HSE06 on r2SCAN geometries gives a Zn atom (bonded to 4 O; 3.35 Å from the defect) at interstitial H (charge -1; as H on metal; nearest metals Zn at 1.6 Å, Ga at 2.4 Å, Ga at 2.6 Å, Zn at 3.3 Å and Zn at 3.4 Å) in non-crystalline InGaZnO₄ formed by cooling at 270 kelvin per picosecond (remark: such values missed their lab check; a learned potential made the glass; usually not the lowest form at this charge; includes a lasting rearrangement of the glass) a C_Q (e²qQ/h) of ⁶⁷Zn of 21.8 MHz.